| formula | symmetry | method | heat of formation [eV atom⁻¹] |
|---|---|---|---|
| AgBe3AlO5 | R3m | r²SCAN | -2.64 |
| Ta₂Al₃C₄ | No. 194 | GGA-PBE | -0.25 |